Computed values

| Compound | Case | Method | Remark | Result |
|---|---|---|---|---|
| 12.5% Ge-substituted polar orthorhombic ZrO₂ (Pca21) with layer-by-layer dopant filling of adjacent cation planes normal to a | σ = 0, Zr₂₈Ge₄O₆₄ simulation cell, monodomain, direction 1 = longest axis, direction 3 = +P defined from the fluorite structure | PBEsol | not checked against measurements | elastic constant C44 81 GPa; elastic constant C55 67 GPa; elastic constant C66 104 GPa |
| triclinic IrTe₂ | r²SCAN geometry, a < b < c setting | r2SCAN | without dispersion, so weakly bound layers or chains may lie too far apart | product ρλ of resistivity and mean free path (constant mean free path, from the conductivity's mean over directions) 29.0 ×10⁻¹⁶ Ω m² |
| unpassivated NiAl(110) surface | etch step NF3(g) → F (on 1 Al) + 2 F (each on 2 Al) + N (on 2 Al and 2 Ni) (NF3 breaking its N-F bond), A = 0.92 nm² per surface cell | r2SCAN+rVV10 | - | F-N distance at the transition state (a bond that the reaction breaks) 1.56 Å; lower bound on the transition state's imaginary frequency 303 cm-1 |
| the gas-phase dissociative ionization e⁻ + AlBr2 → AlBr + Br⁺ + 2 e⁻ | - | B2GP-PLYP-D3(BJ)//ωB97X-D3(BJ) | not checked against measurements | thermochemical threshold energy at 0 K 14.03 eV |